Simulation summary

ZnY$_{2}$Cu$_{2}$ [No. 127] | HSE06 (remark: doubtful) | density of states within about 0.2 eV of the Fermi level 0.668 states/eV per atom